Relaxed structures from a DFT study of As on P's site at the P core of the 30° Shockley partial in InP (F-43m)

They can include metastable forms and reference structures, such as a clean host or a free molecule. Learned potentials proposed many of the starting structures, and made any amorphous part.

The defect in the dipole's cell (AsIn288P287), relaxed in r2SCAN:
576
Lattice="22.3452 -20.4671 0.9988 21.172 20.4671 -0.9253 0 0 16.707" pbc="T T T"
P 13.006 9.795 -0.405
In 27.549 7.215 -0.255
P 27.513 9.771 -0.256
In 15.435 10.634 -0.274
In 29.909 10.634 -0.339
P 17.895 6.389 -0.227
P 25.142 6.372 -0.195
In 20.314 7.227 -0.191
P 20.284 9.783 -0.206
In 22.698 10.628 -0.202
P 15.466 13.194 -0.248
P 22.699 13.185 -0.162
In 17.89 14.043 -0.17
In 25.105 14.034 -0.198
In 25.218 3.816 -0.135
P 17.964 16.601 -0.076
P 25.131 16.591 -0.113
In 20.387 17.469 -0.054
In 15.861 0.443 0.035
In 22.939 0.413 0.023
P 13.525 -0.479 0.142
In 27.996 -2.979 0.235
In 13.547 -3.035 0.294
P 30.529 -7.226 0.392
P 32.975 -3.74 0.369
In 11.177 -6.57 0.485
In 32.949 -6.319 0.484
P 11.225 -4.053 0.493
P 8.74 -7.292 0.626
In 6.348 -3.007 0.739
In 35.416 -2.926 0.85
P 6.395 -0.443 0.89
In 4.062 0.473 0.999
P 42.958 -0.44 1.105
In 40.564 0.425 1.17
P 4.409 3.008 1.247
P 35.619 -0.395 1.281
In 6.859 3.844 1.315
P 6.921 6.399 1.425
In 35.926 3.885 1.519
P 9.985 -0.641 1.65
P 35.969 6.437 1.558
In 9.361 7.212 1.619
P 11.895 2.924 1.721
P 33.521 3.126 1.689
In 31.146 7.282 1.703
P 31.132 9.828 1.733
In 11.795 10.677 1.665
In 14.305 3.829 1.845
P 14.245 6.386 1.764
P 28.762 6.384 1.828
P 16.654 9.788 1.825
In 26.312 10.625 1.839
In 28.826 3.823 1.888
P 21.524 6.377 1.904
In 16.67 7.231 1.852
In 23.936 7.222 1.893
P 23.903 9.779 1.883
In 19.075 10.634 1.881
P 19.092 13.192 1.921
P 26.305 13.181 1.876
In 21.506 14.045 1.936
P 31.262 -0.454 1.978
P 19.183 2.976 1.953
P 26.426 2.968 1.957
In 21.597 3.822 1.969
P 21.567 16.603 2.03
In 23.977 17.47 2.002
P 24.174 -0.442 2.109
In 12.252 0.413 2.147
In 19.348 0.427 2.134
In 26.575 0.414 2.071
P 16.948 -0.427 2.185
P 19.529 -17.482 2.3
In 21.935 -16.618 2.252
P 22.005 -14.06 2.337
In 24.42 -13.207 2.344
In 21.994 -6.392 2.34
P 21.927 -3.837 2.263
In 17.102 -2.98 2.299
In 24.341 -2.992 2.27
In 33.507 0.659 2.333
In 17.199 -13.193 2.398
P 17.201 -10.638 2.427
P 24.444 -10.648 2.374
In 19.609 -9.793 2.376
In 26.865 -9.805 2.417
P 19.583 -7.237 2.358
P 26.855 -7.246 2.385
In 14.753 -6.406 2.448
P 14.709 -3.848 2.408
P 29.232 -3.838 2.357
In 31.652 -2.95 2.394
In 29.278 -6.394 2.461
In 9.966 -3.109 2.481
P 31.727 -10.681 2.563
In 12.375 -9.822 2.567
P 12.358 -7.272 2.609
P 34.163 -7.216 2.6
In 7.533 -6.439 2.717
In 36.598 -6.397 2.828
P 7.561 -3.887 2.776
In 7.83 0.429 2.815
P 36.658 -3.838 2.92
In 39.105 -3.007 3.019
P 2.974 -0.437 3.103
P 39.369 -0.459 3.24
In 0.585 0.437 3.164
In 36.978 0.374 3.351
P 8.137 2.932 3.382
P 37.098 2.959 3.572
In 10.594 3.729 3.747
P 10.585 6.313 3.729
In 34.774 7.266 3.665
In 32.379 3.983 3.806
P 32.345 6.511 3.795
In 13.002 7.217 3.835
P 13.006 9.789 3.773
In 29.925 10.654 3.831
In 27.556 7.234 3.917
P 27.524 9.791 3.918
In 15.431 10.639 3.903
P 15.455 13.202 3.929
P 15.528 2.972 3.971
P 30.035 2.966 3.964
In 17.955 3.819 4.027
In 25.217 3.822 4.037
P 17.888 6.376 3.952
P 25.151 6.379 3.979
In 20.308 7.223 3.987
P 20.286 9.781 3.97
In 22.701 10.633 3.975
P 22.715 13.193 4.013
In 17.881 14.043 4.011
In 25.124 14.051 3.979
In 30.121 0.386 4.107
P 22.814 2.97 4.064
P 17.944 16.6 4.113
P 25.191 16.613 4.061
In 20.364 17.465 4.127
P 27.73 -0.452 4.197
P 20.582 -0.437 4.207
In 15.666 0.427 4.237
In 22.976 0.419 4.189
P 23.131 -17.472 4.338
In 25.551 -16.61 4.343
In 20.72 -2.989 4.346
In 18.316 -16.628 4.397
P 25.628 -14.053 4.436
In 20.795 -13.208 4.431
P 23.206 -7.241 4.436
In 18.378 -6.395 4.45
P 18.318 -3.84 4.38
P 25.562 -3.846 4.378
In 27.982 -2.994 4.42
P 13.229 -0.436 4.369
P 18.388 -14.065 4.474
In 28.052 -13.203 4.504
P 20.812 -10.648 4.463
P 28.09 -10.642 4.519
In 16.001 -9.8 4.527
In 23.225 -9.799 4.458
P 15.975 -7.248 4.519
In 25.626 -6.401 4.462
P 32.989 -3.728 4.543
In 13.479 -2.988 4.476
P 13.602 -10.657 4.622
In 30.519 -9.793 4.631
P 30.533 -7.22 4.569
In 11.116 -6.365 4.671
In 32.953 -6.311 4.659
P 11.063 -3.775 4.688
P 8.733 -7.26 4.796
In 6.435 -3.002 4.906
In 35.456 -2.969 5.021
P 6.735 -0.442 4.996
In 4.292 0.429 5.138
In 33.593 0.652 5.131
P 42.882 -0.442 5.293
In 40.492 0.429 5.373
P 4.447 2.984 5.414
P 35.839 -0.471 5.484
In 6.884 3.82 5.466
P 6.933 6.382 5.585
In 35.952 3.894 5.678
P 35.977 6.443 5.741
In 9.364 7.209 5.787
In 11.795 10.677 5.84
P 11.843 2.889 5.926
P 33.565 3.103 5.863
P 14.23 6.362 5.946
In 31.139 7.293 5.9
P 31.129 9.836 5.91
In 14.275 3.798 6.033
In 28.814 3.829 6.03
P 28.756 6.389 6
In 16.658 7.219 6.027
P 16.649 9.779 5.997
In 26.31 10.619 6.016
P 19.191 2.976 6.128
P 26.417 2.969 6.131
In 21.603 3.821 6.144
P 21.527 6.376 6.079
In 23.938 7.22 6.067
P 23.902 9.776 6.059
In 19.071 10.627 6.056
P 19.094 13.186 6.092
P 26.298 13.174 6.059
In 21.509 14.044 6.107
P 31.469 -0.382 6.181
P 21.574 16.603 6.194
In 23.983 17.479 6.158
P 16.971 -0.436 6.282
P 24.147 -0.446 6.302
In 19.365 0.426 6.269
In 26.538 0.415 6.272
In 21.921 -16.615 6.431
P 21.924 -3.838 6.45
P 19.512 -17.479 6.476
P 21.999 -14.056 6.514
In 24.413 -13.198 6.521
P 24.445 -10.64 6.549
P 19.58 -7.236 6.544
In 21.992 -6.393 6.522
P 14.711 -3.858 6.536
P 29.258 -3.814 6.53
In 17.102 -2.989 6.456
In 24.337 -2.995 6.452
In 17.206 -13.189 6.575
P 17.202 -10.635 6.612
In 19.61 -9.792 6.558
In 26.867 -9.793 6.597
P 26.865 -7.233 6.562
In 14.758 -6.413 6.606
In 29.29 -6.376 6.637
In 31.681 -2.906 6.57
In 12.109 0.404 6.559
P 31.729 -10.684 6.736
In 12.376 -9.828 6.703
P 12.361 -7.279 6.699
P 34.16 -7.217 6.777
In 7.527 -6.455 6.904
In 9.929 -3.107 6.912
In 36.594 -6.401 7.018
P 7.53 -3.907 6.996
P 36.646 -3.844 7.128
In 39.084 -2.993 7.207
P 3.006 -0.426 7.193
In 7.684 0.447 7.218
In 0.609 0.437 7.279
P 39.308 -0.441 7.461
In 36.917 0.454 7.605
P 8.093 2.966 7.581
P 9.939 -0.631 7.723
P 37.099 3.009 7.762
In 34.761 7.28 7.841
In 10.562 3.747 7.942
P 10.576 6.325 7.908
P 13.005 9.792 7.948
In 32.365 3.901 7.954
P 32.352 6.455 7.961
In 12.997 7.22 8.011
In 29.909 10.634 8.01
P 15.556 2.977 8.143
P 29.998 3 8.129
P 17.895 6.389 8.126
In 27.549 7.215 8.098
P 20.284 9.783 8.147
P 27.513 9.771 8.096
In 15.434 10.633 8.079
P 15.466 13.193 8.105
In 30.177 0.453 8.211
P 22.811 2.967 8.245
In 17.969 3.838 8.198
In 25.218 3.816 8.218
P 25.142 6.372 8.158
In 20.314 7.228 8.162
In 22.698 10.628 8.151
P 22.699 13.185 8.192
In 17.89 14.043 8.182
In 25.105 14.035 8.156
P 25.131 16.591 8.24
P 27.783 -0.435 8.344
P 17.963 16.6 8.277
In 20.386 17.469 8.298
P 20.534 -0.432 8.394
In 15.863 0.444 8.387
In 22.939 0.413 8.377
P 23.138 -17.474 8.503
In 25.56 -16.613 8.501
In 20.701 -2.984 8.525
P 13.526 -0.479 8.491
In 18.329 -16.618 8.583
P 25.631 -14.055 8.6
In 20.798 -13.204 8.611
P 20.818 -10.646 8.641
In 23.23 -9.796 8.636
P 23.215 -7.239 8.613
In 18.362 -6.39 8.629
In 25.633 -6.393 8.639
P 18.294 -3.833 8.561
P 25.576 -3.837 8.553
In 13.549 -3.035 8.647
In 27.996 -2.979 8.589
P 18.392 -14.058 8.654
In 28.058 -13.216 8.666
P 28.091 -10.652 8.691
In 15.984 -9.795 8.706
P 15.954 -7.238 8.702
P 30.529 -7.226 8.745
P 32.975 -3.74 8.722
P 13.574 -10.63 8.801
In 30.517 -9.799 8.805
In 11.178 -6.57 8.838
In 32.949 -6.319 8.837
P 11.227 -4.053 8.847
P 8.74 -7.292 8.968
In 6.348 -3.006 9.089
In 35.416 -2.926 9.203
P 6.398 -0.441 9.211
In 4.064 0.472 9.351
P 42.957 -0.44 9.451
In 40.563 0.426 9.52
P 35.619 -0.395 9.634
P 4.409 3.007 9.602
In 6.858 3.845 9.655
P 6.921 6.399 9.773
In 35.925 3.885 9.873
P 35.969 6.437 9.913
P 9.991 -0.643 9.963
P 33.521 3.126 10.043
In 9.361 7.211 9.971
In 11.795 10.677 10.018
P 11.894 2.924 10.072
P 14.244 6.385 10.117
In 31.146 7.283 10.056
P 31.13 9.83 10.084
In 14.304 3.829 10.198
In 28.826 3.824 10.242
P 28.762 6.384 10.181
In 16.669 7.23 10.205
In 23.936 7.22 10.247
P 16.653 9.787 10.178
P 23.902 9.776 10.236
In 19.074 10.633 10.234
In 26.311 10.621 10.192
P 26.304 13.177 10.229
P 31.263 -0.453 10.332
P 19.182 2.976 10.307
P 26.426 2.968 10.311
In 21.596 3.821 10.322
P 21.523 6.376 10.257
P 19.09 13.191 10.274
In 21.505 14.044 10.289
In 26.575 0.414 10.425
P 21.564 16.602 10.383
In 23.975 17.468 10.354
P 16.945 -0.426 10.539
P 24.174 -0.442 10.463
In 12.252 0.413 10.494
In 19.346 0.427 10.488
In 21.935 -16.618 10.605
P 21.928 -3.837 10.617
In 24.341 -2.992 10.624
P 19.529 -17.482 10.652
P 22.005 -14.06 10.69
In 24.42 -13.207 10.694
P 24.444 -10.648 10.726
In 19.609 -9.793 10.73
P 19.583 -7.237 10.712
P 26.856 -7.246 10.739
In 21.994 -6.392 10.693
P 29.232 -3.838 10.71
In 17.101 -2.98 10.653
In 31.652 -2.95 10.747
In 33.508 0.66 10.687
In 17.199 -13.193 10.752
P 17.201 -10.638 10.781
In 26.865 -9.805 10.771
In 14.751 -6.404 10.802
In 29.278 -6.394 10.814
P 14.707 -3.847 10.763
In 9.96 -3.105 10.83
P 31.728 -10.681 10.915
In 12.374 -9.82 10.921
P 12.355 -7.269 10.964
P 34.163 -7.216 10.954
In 7.535 -6.452 11.063
P 7.562 -3.903 11.118
In 7.866 0.456 11.099
In 36.598 -6.397 11.182
P 36.658 -3.838 11.273
In 39.105 -3.007 11.372
P 2.964 -0.438 11.45
In 0.577 0.436 11.511
P 39.37 -0.459 11.592
In 36.979 0.374 11.704
P 8.142 2.947 11.723
P 37.098 2.959 11.925
In 34.773 7.267 12.018
In 10.597 3.736 12.099
P 10.587 6.318 12.082
P 32.344 6.513 12.149
P 13.007 9.791 12.126
In 32.379 3.984 12.159
In 13.004 7.219 12.188
In 29.925 10.653 12.185
P 15.525 2.971 12.324
P 30.035 2.966 12.317
P 17.886 6.374 12.305
P 25.151 6.378 12.332
In 20.306 7.22 12.341
In 27.556 7.234 12.27
P 20.283 9.778 12.324
P 27.524 9.79 12.272
In 15.432 10.64 12.256
In 22.697 10.627 12.328
P 15.455 13.202 12.283
In 25.116 14.036 12.332
P 22.814 2.97 12.417
In 17.953 3.817 12.381
In 25.217 3.821 12.391
P 22.708 13.185 12.367
In 17.88 14.043 12.365
P 25.176 16.596 12.414
In 22.975 0.419 12.542
In 30.122 0.387 12.46
P 17.944 16.6 12.467
In 20.364 17.466 12.48
P 27.731 -0.452 12.551
P 20.581 -0.437 12.561
In 15.659 0.426 12.59
P 23.13 -17.473 12.691
In 25.547 -16.604 12.694
P 18.317 -3.84 12.734
P 25.563 -3.846 12.732
In 20.719 -2.989 12.7
P 13.218 -0.434 12.724
In 18.316 -16.628 12.75
P 18.388 -14.065 12.827
P 25.627 -14.049 12.787
In 20.796 -13.209 12.784
P 20.812 -10.648 12.817
In 23.226 -9.799 12.811
P 23.207 -7.242 12.79
In 18.377 -6.394 12.803
In 25.627 -6.401 12.816
In 13.473 -2.985 12.83
In 27.983 -2.994 12.773
In 28.053 -13.206 12.856
P 28.091 -10.644 12.871
In 16.001 -9.8 12.88
P 15.974 -7.247 12.873
P 30.533 -7.221 12.922
P 32.99 -3.728 12.896
P 13.601 -10.656 12.976
In 30.519 -9.793 12.984
In 11.112 -6.359 13.025
In 32.953 -6.311 13.013
P 11.054 -3.765 13.043
P 8.732 -7.261 13.149
In 6.428 -3.065 13.257
As 6.759 -0.444 13.341
In 35.456 -2.969 13.374
In 4.252 0.446 13.494
In 33.594 0.652 13.485
P 42.882 -0.441 13.646
In 40.492 0.428 13.726
P 35.84 -0.471 13.837
P 4.437 2.996 13.768
In 6.883 3.813 13.815
P 6.933 6.378 13.938
In 35.952 3.894 14.031
P 35.977 6.443 14.094
In 9.363 7.21 14.14
P 33.565 3.103 14.216
In 11.795 10.677 14.193
P 11.84 2.89 14.281
P 14.23 6.362 14.3
In 31.139 7.294 14.255
P 31.127 9.838 14.266
In 14.273 3.797 14.387
In 28.814 3.829 14.384
P 21.526 6.375 14.433
P 28.756 6.389 14.353
In 16.658 7.218 14.38
In 23.938 7.218 14.421
P 16.649 9.779 14.351
P 23.901 9.774 14.413
In 19.071 10.627 14.41
In 26.309 10.615 14.37
P 19.093 13.185 14.446
P 26.297 13.17 14.413
P 31.469 -0.382 14.535
P 19.19 2.975 14.481
P 26.417 2.969 14.484
In 21.602 3.82 14.498
In 21.507 14.043 14.461
P 21.572 16.602 14.548
In 23.982 17.476 14.513
P 16.967 -0.436 14.635
In 19.362 0.425 14.622
In 26.537 0.415 14.625
P 24.147 -0.446 14.655
P 19.512 -17.48 14.83
In 21.921 -16.615 14.784
P 21.924 -3.839 14.803
In 17.1 -2.989 14.809
In 24.337 -2.995 14.806
P 22 -14.057 14.867
In 17.206 -13.189 14.929
In 24.413 -13.197 14.874
P 24.445 -10.639 14.902
In 19.61 -9.792 14.911
P 19.581 -7.236 14.897
P 26.866 -7.235 14.916
In 21.992 -6.394 14.875
P 14.708 -3.857 14.888
P 29.259 -3.814 14.884
In 31.681 -2.906 14.923
In 12.103 0.405 14.923
P 17.203 -10.635 14.965
In 26.868 -9.795 14.951
In 14.757 -6.412 14.959
In 29.29 -6.377 14.99
P 31.728 -10.683 15.09
In 12.374 -9.826 15.056
P 12.358 -7.277 15.051
P 34.16 -7.216 15.13
In 7.529 -6.467 15.265
In 9.921 -3.099 15.272
In 36.595 -6.4 15.372
P 7.53 -3.922 15.36
P 36.646 -3.843 15.481
In 39.085 -2.993 15.561
P 2.996 -0.428 15.553
In 0.603 0.437 15.638
In 7.703 0.476 15.634
P 39.31 -0.441 15.816
P 8.097 2.991 15.944
In 36.918 0.453 15.959
P 9.939 -0.629 16.116
P 37.099 3.008 16.115
In 34.761 7.279 16.194
In 10.569 3.756 16.3
In 32.365 3.901 16.307
P 10.578 6.332 16.262
P 32.352 6.455 16.315
In 12.999 7.223 16.365
P 15.556 2.977 16.497
P 29.998 3 16.482
In 30.177 0.452 16.564
P 22.811 2.966 16.598
In 17.969 3.838 16.551
P 20.534 -0.433 16.746
P 27.783 -0.435 16.697
P 23.137 -17.473 16.857
In 18.329 -16.618 16.937
In 25.556 -16.606 16.857
P 18.294 -3.833 16.913
P 25.576 -3.837 16.906
In 20.701 -2.985 16.877
P 18.393 -14.058 17.007
P 25.63 -14.05 16.956
In 20.799 -13.205 16.964
In 28.061 -13.22 17.021
P 28.092 -10.654 17.045
P 20.818 -10.646 16.994
In 23.231 -9.796 16.99
P 23.215 -7.239 16.966
In 18.362 -6.39 16.982
In 25.633 -6.394 16.992
In 15.984 -9.795 17.058
P 15.954 -7.238 17.053
P 13.574 -10.63 17.153
In 30.517 -9.799 17.159
